Calculations on intermetallic Pt₅Au [P4/mmm] with vdW-DF-cx yield a density of states within about 0.2 eV of the Fermi level of 1.478 states/eV per atom.